At the r2SCAN meta-GGA level, NiMgY (space group C2/m, #12) shows an interband ε_2 at 3 eV of 11 and an interband ε_2 at 5 eV of 4.8.